{"formula": "alpha-quartz silicon dioxide", "sg": "P3_221, #154", "case": "carbon replacing silicon paired with sulfur replacing oxygen (CSi–SO), charge +1, spin 1/2, about C1 symmetry, nucleus: O with 2 Si at 1.61 Å, 3.15 Å from the atom with the most spin", "xc": "r2SCAN on HSE06 geometries", "remark": "in a test radical the isotropic part was over 25% off the all-electron value", "¹⁷O hyperfine coupling (A_xx + A_yy + A_zz)/3 [MHz]": -3.89, "uniaxial hyperfine constant b of the oxygen-17 nucleus (A∥ = a + 2b) [MHz]": -1.54}
{"formula": "rearranged form of amorphous Al2O3 with F", "case": "one impact of a neutral 35 eV Ar atom, incident along the normal, aimed at a point 0.1 Å from the highest Al atom, on a line that passes 0.84 Å from F 1.3 Å above the top and 0.10 Å from Al at the top, slab at 0 K", "xc": "RPBE on r2SCAN geometries", "remark": "not checked against measurements; one trajectory, not a mean; a learned potential made the glass", "E(relaxed slab) + E(departed species at rest) − E(initial slab) − E(free projectile) [eV]": 0.97}
{"formula": "second intermediate in the aqueous cleavage of the Si-Si bond of SiF3-Si(OH)3 (a cluster model of silicon) by F⁻", "case": "3 further explicit waters, etchant at 1 mol/L, associative path; at this point: adduct", "xc": "B3LYP-D4/C-PCM", "Si–Si(leaving group) distance [angstrom]": 2.409, "Si–O bond distance (new bond) [angstrom]": 1.784, "angle between the newly formed bond and the leaving-group bond [degrees]": 91}
{"formula": "As DB (AsGaIn back-bonded) near Al2O3/In0.5Ga0.5As(001) with As termination", "case": "1.4 Å into the In0.5Ga0.5As from interface 2, the lower As-terminated (001) face of In0.5Ga0.5As against Al2O3, total charge 0, reaction: among the atoms of As-Cl + H2O, a step that breaks As-Cl, Al-O, Al-O and O-H and forms As-O, O-H, O-Al, Al-Cl and Al-O", "xc": "DFT-HSE06", "remark": "one path at one site in one model; an end point may not be fully relaxed; the path dips below its start; not checked against measurements", "reaction energy [eV]": 1.36}